According to PBE+D3, a neutral Cu interstitial defect in trigonal InGa5PAs5 (P3m1, trigonal) (36-atom cell, from the pure elements) (remark: doubtful: it includes the strain energy of another functional's geometry) has a formation energy of 1.93 eV.
At the DFT (PBE) level, a neutral Na vacancy defect (site 2 of 2) in monoclinic Na2PS3 (C2/m, monoclinic) (36-atom cell, from the pure elements) (remark: doubtful: it includes the strain energy of another functional's geometry) shows a formation energy of 3.00 eV.
According to DFT (PBEsol), a neutral Si vacancy defect (site 4 of 5) in monoclinic ordered Ge0.5Si2.5N4 (Pm, monoclinic) (28-atom cell, from the pure elements) (remark: doubtful: the cell isn't fully relaxed) has a formation energy of 11.86 eV.
According to DFT (PBE), a neutral Si vacancy defect in beta-trisilicon tetranitride (P63/m, hexagonal) (42-atom cell, N-rich) (remark: doubtful: it includes the strain energy of another functional's geometry) has a formation energy of 8.38 eV.